* Cs<sub>4</sub>IrO<sub>4</sub> (C2/m), temperature: 300, mass of: Ir, mass: 40.0: Boltzmann equation in the hybrid HSE06, with Ir's mass set to 40 average phonon linewidth-to-frequency ratio at 300 K from the HSE06 Boltzmann transport equation with the mass of one element altered 7.09 %, coherence fraction κ<sub>C</sub>/κ<sub>L</sub> at 300 K (HSE06 phonon BTE, one element's mass changed) 20.16 %, HSE06-BTE ratio of four-phonon to total scattering for heat-conducting modes at T = 300 K, with the mass of one atomic species altered 18.4 %, median mean free path for heat conduction at 300 K from the phonon Boltzmann equation with HSE06 and a modified mass for one element 9.8 nm
* Y<sub>2</sub>CTe (R-3m), temperature: 300, mass of: Te, mass: 79.0: Boltzmann equation in the hybrid HSE06, with Te's mass set to 79 average phonon linewidth-to-frequency ratio at 300 K from the HSE06 Boltzmann transport equation with the mass of one element altered 2.30 %, coherence fraction κ<sub>C</sub>/κ<sub>L</sub> at 300 K (HSE06 phonon BTE, one element's mass changed) 2.41 %, HSE06-BTE ratio of four-phonon to total scattering for heat-conducting modes at T = 300 K, with the mass of one atomic species altered 8.2 %, median mean free path for heat conduction at 300 K from the phonon Boltzmann equation with HSE06 and a modified mass for one element 13.9 nm
* Sc7Au2Te2 (Imm2), temperature: 300, mass of: Au, mass: 45.0: Boltzmann equation in the hybrid HSE06, with Au's mass set to 45 average phonon linewidth-to-frequency ratio at 300 K from the HSE06 Boltzmann transport equation with the mass of one element altered 2.22 %, coherence fraction κ<sub>C</sub>/κ<sub>L</sub> at 300 K (HSE06 phonon BTE, one element's mass changed) 8.31 %, HSE06-BTE ratio of four-phonon to total scattering for heat-conducting modes at T = 300 K, with the mass of one atomic species altered 4.5 %, median mean free path for heat conduction at 300 K from the phonon Boltzmann equation with HSE06 and a modified mass for one element 28.0 nm
* MgNi4O8 (R-3m), temperature: 300, mass of: Mg, mass: 175.0: Boltzmann equation in the hybrid HSE06, with Mg's mass set to 175 average phonon linewidth-to-frequency ratio at 300 K from the HSE06 Boltzmann transport equation with the mass of one element altered 0.80 %, coherence fraction κ<sub>C</sub>/κ<sub>L</sub> at 300 K (HSE06 phonon BTE, one element's mass changed) 2.14 %, HSE06-BTE ratio of four-phonon to total scattering for heat-conducting modes at T = 300 K, with the mass of one atomic species altered 4.6 %, median mean free path for heat conduction at 300 K from the phonon Boltzmann equation with HSE06 and a modified mass for one element 35.1 nm
* Er<sub>4</sub>Si<sub>3</sub> (I-43d), temperature: 300, mass of: Si, mass: 87.5: Boltzmann equation in the hybrid HSE06, with Si's mass set to 87.5 average phonon linewidth-to-frequency ratio at 300 K from the HSE06 Boltzmann transport equation with the mass of one element altered 1.08 %, coherence fraction κ<sub>C</sub>/κ<sub>L</sub> at 300 K (HSE06 phonon BTE, one element's mass changed) 7.13 %, HSE06-BTE ratio of four-phonon to total scattering for heat-conducting modes at T = 300 K, with the mass of one atomic species altered 4.8 %, median mean free path for heat conduction at 300 K from the phonon Boltzmann equation with HSE06 and a modified mass for one element 26.6 nm
* Y<sub>4</sub>CuTe<sub>3</sub> (Cmmm), temperature: 300, mass of: Cu, mass: 300.0: Boltzmann equation in the hybrid HSE06, with Cu's mass set to 300 average phonon linewidth-to-frequency ratio at 300 K from the HSE06 Boltzmann transport equation with the mass of one element altered 1.29 %, coherence fraction κ<sub>C</sub>/κ<sub>L</sub> at 300 K (HSE06 phonon BTE, one element's mass changed) 5.04 %, HSE06-BTE ratio of four-phonon to total scattering for heat-conducting modes at T = 300 K, with the mass of one atomic species altered 12.7 %, median mean free path for heat conduction at 300 K from the phonon Boltzmann equation with HSE06 and a modified mass for one element 17.5 nm
* Sc<sub>2</sub>GaTe (Cmcm), temperature: 300, grain: 20, mass of: Sc, mass: 167.3: Boltzmann equation in the hybrid HSE06, with Sc's mass set to 167.3 average phonon linewidth-to-frequency ratio at 300 K from the HSE06 Boltzmann transport equation with the mass of one element altered 1.12 %, coherence fraction κ<sub>C</sub>/κ<sub>L</sub> at 300 K (HSE06 phonon BTE, one element's mass changed) 2.25 %, HSE06-BTE ratio of four-phonon to total scattering for heat-conducting modes at T = 300 K, with the mass of one atomic species altered 9.0 %, median mean free path for heat conduction at 300 K from the phonon Boltzmann equation with HSE06 and a modified mass for one element 25.8 nm
* Ba3Sn2 (P4/mbm), temperature: 300, mass of: Sn, mass: 28.0: Boltzmann equation in the hybrid HSE06, with Sn's mass set to 28 average phonon linewidth-to-frequency ratio at 300 K from the HSE06 Boltzmann transport equation with the mass of one element altered 1.57 %, coherence fraction κ<sub>C</sub>/κ<sub>L</sub> at 300 K (HSE06 phonon BTE, one element's mass changed) 3.46 %, HSE06-BTE ratio of four-phonon to total scattering for heat-conducting modes at T = 300 K, with the mass of one atomic species altered 30.7 %, median mean free path for heat conduction at 300 K from the phonon Boltzmann equation with HSE06 and a modified mass for one element 24.4 nm
* zirconium disulfate (Pnma), temperature: 300, mass of: O, mass: 4.0: Boltzmann equation in the hybrid HSE06, with O's mass set to 4 average phonon linewidth-to-frequency ratio at 300 K from the HSE06 Boltzmann transport equation with the mass of one element altered 9.70 %
* FeIrO<sub>4</sub> (Cmmm), temperature: 300, mass of: Ir, mass: 56.0: Boltzmann equation in the hybrid HSE06, with Ir's mass set to 56 average phonon linewidth-to-frequency ratio at 300 K from the HSE06 Boltzmann transport equation with the mass of one element altered 1.20 %, coherence fraction κ<sub>C</sub>/κ<sub>L</sub> at 300 K (HSE06 phonon BTE, one element's mass changed) 1.00 %, HSE06-BTE ratio of four-phonon to total scattering for heat-conducting modes at T = 300 K, with the mass of one atomic species altered 6.0 %, median mean free path for heat conduction at 300 K from the phonon Boltzmann equation with HSE06 and a modified mass for one element 43.9 nm
* GdCuO<sub>2</sub> (R-3m), temperature: 300, mass of: Gd, mass: 56.0: Boltzmann equation in the hybrid HSE06, with Gd's mass set to 56 average phonon linewidth-to-frequency ratio at 300 K from the HSE06 Boltzmann transport equation with the mass of one element altered 1.72 %, coherence fraction κ<sub>C</sub>/κ<sub>L</sub> at 300 K (HSE06 phonon BTE, one element's mass changed) 0.66 %, HSE06-BTE ratio of four-phonon to total scattering for heat-conducting modes at T = 300 K, with the mass of one atomic species altered 9.2 %, median mean free path for heat conduction at 300 K from the phonon Boltzmann equation with HSE06 and a modified mass for one element 115.0 nm
* BaY2NiO5 (Immm), temperature: 300, mass of: Ba, mass: 226.0: Boltzmann equation in the hybrid HSE06, with Ba's mass set to 226 average phonon linewidth-to-frequency ratio at 300 K from the HSE06 Boltzmann transport equation with the mass of one element altered 5.45 %, coherence fraction κ<sub>C</sub>/κ<sub>L</sub> at 300 K (HSE06 phonon BTE, one element's mass changed) 19.43 %, HSE06-BTE ratio of four-phonon to total scattering for heat-conducting modes at T = 300 K, with the mass of one atomic species altered 16.4 %, median mean free path for heat conduction at 300 K from the phonon Boltzmann equation with HSE06 and a modified mass for one element 5.8 nm
* La<sub>2</sub>SnSe (I4<sub>1</sub>/amd), temperature: 300, mass of: La, mass: 300.0: Boltzmann equation in the hybrid HSE06, with La's mass set to 300 average phonon linewidth-to-frequency ratio at 300 K from the HSE06 Boltzmann transport equation with the mass of one element altered 1.08 %, coherence fraction κ<sub>C</sub>/κ<sub>L</sub> at 300 K (HSE06 phonon BTE, one element's mass changed) 2.00 %, HSE06-BTE ratio of four-phonon to total scattering for heat-conducting modes at T = 300 K, with the mass of one atomic species altered 7.6 %, median mean free path for heat conduction at 300 K from the phonon Boltzmann equation with HSE06 and a modified mass for one element 57.1 nm
* vanadium(II) oxide (Pmmn), temperature: 300, mass of: O, mass: 40.0: Boltzmann equation in the hybrid HSE06, with O's mass set to 40 average phonon linewidth-to-frequency ratio at 300 K from the HSE06 Boltzmann transport equation with the mass of one element altered 0.39 %, coherence fraction κ<sub>C</sub>/κ<sub>L</sub> at 300 K (HSE06 phonon BTE, one element's mass changed) 0.25 %, HSE06-BTE ratio of four-phonon to total scattering for heat-conducting modes at T = 300 K, with the mass of one atomic species altered 13.9 %, median mean free path for heat conduction at 300 K from the phonon Boltzmann equation with HSE06 and a modified mass for one element 39.6 nm
* thorium brannerite (ThTi<sub>2</sub>O<sub>6</sub>), temperature: 300, mass of: Ti, mass: 118.7: Boltzmann equation in the hybrid HSE06, with Ti's mass set to 118.7 average phonon linewidth-to-frequency ratio at 300 K from the HSE06 Boltzmann transport equation with the mass of one element altered 8.53 %